BaSr$_{2}$CaIr$_{4}$ (space group #6), m/n superlattice, m = 1, n = 1 by PET-OMAD-S (machine-learned potential) => Debye temperature derived from elastic moduli 185.3 K
Zr$_{4}$IrCu (space group #123) by r2SCAN+SOC => calculated energy gap 0.0 eV
Sb$_{2}$SSe$_{2}$, 2D form, bilayer, parallel stacking, Se over Se by rev-vdW-DF2 => E$_{vac}$ − E$_{CBM}$ 5.1 eV
CdZnS$_{2}$ (space group #160) by mBJ => electron effective mass m* 0.26 m_e
TlInSn$_{2}$Bi$_{2}$ (space group #6), m/n superlattice, m = 1, n = 1 by LDA => formation energy per atom 0.1 eV/atom
Ag$_{2}$BrI, 2D form, bilayer, one layer rotated by 180°, I directly above Br by LDA (remark: doubtful) => E$_{vac}$ − E$_{CBM}$ 5.2 eV
NbNi2 (space group Immm) by PBEsol+DMFT => largest persistent d-electron local moment in the paramagnet 0.081 μ_B, maximum equal-time d-shell moment 1.749 μ_B, quasiparticle mass enhancement factor m*/m$_{b}$ 1.308
WSTe, 2D form, bilayer, one layer rotated by 180°, S directly above W by HSE06@PBE => calculated minimum direct band gap 0.985 eV
Sr$_{4}$CaCdN$_{2}$Bi$_{2}$ (space group #123), m/n superlattice, m = 1, n = 1 by PET-MAD-S 1.6 (machine-learned potential) => formation energy per atom -1.0 eV/atom
Sc6Ru4FeCo (space group P4/mmm), 1 + 1 superlattice by r²SCAN (remark: doubtful: it includes the strain energy of another functional's geometry) => formation energy per atom -0.4 eV/atom
LaYAs$_{2}$Te$_{2}$ (space group #11), m/n superlattice, m = 2, n = 2 by r²SCAN => calculated energy gap 0.0 eV
ScGaNb2O8 (space group P2), 1 + 1 superlattice by HSE06+BSE => lowest direct exciton binding energy 0.545 eV, E$_{opt}$ (first bright exciton) 4.313 eV, refractive index at 589 nm including excitonic effects 2.348
InGaP$_{2}$ (space group #156), m/n superlattice, m = 3, n = 3 by r²SCAN => volume 23 Å3/atom
BaSnN$_{2}$ (space group #122) by HSE => electron effective mass m* 0.30 m_e
Ag$_{2}$ScAlO$_{4}$ (space group #13), m/n superlattice, m = 2, n = 2 by MACE-MPA-0 (machine-learned potential) => formation energy per atom -2.2 eV/atom
CaLiGa3 (space group I-4m2) by HSE (remark: doubtful: it includes the strain energy of another functional's geometry) => formation energy per atom -0.4 eV/atom
Cu$_{4}$Ge$_{2}$Se$_{3}$S$_{3}$ (space group #25), m/n superlattice, m = 1, n = 1 by PET-OMAD-S (machine-learned potential) => compression modulus 74 GPa
Te$_{2}$As$_{2}$S, 2D form, bilayer, parallel stacking, Te over Te by r2SCAN+rVV10 => calculated minimum direct band gap 1.030 eV
ZrSi2 (space group Cmcm) by GGA-PBEsol => density of states within about 0.4 eV of the Fermi energy 0.267 states/eV per atom
Ag$_{2}$AuSn (space group #156) by TPSS => density of states within about 0.4 eV of the Fermi energy 0.315 states/eV per atom
SnZnS2, sheet, two layers, parallel, S over a hollow by HISS => density of states within about 0.2 eV of the Fermi energy 0.177 states/eV per atom
Po$_{2}$Bi$_{2}$S, 2D form, 2L, parallel, top-layer Po over bottom-layer Bi by HSE06+D3 => ionization potential (IP) 5.1 eV
La$_{2}$TeSO$_{2}$ (space group #12), m/n superlattice, m = 4, n = 4 by SevenNet-l3i5 (machine-learned potential) => compression modulus 72 GPa
ordered Ag2SiTe0.5S0.5Se2 (space group Pmc21), 2/2 superlattice by r²SCAN => formation energy per atom -0.3 eV/atom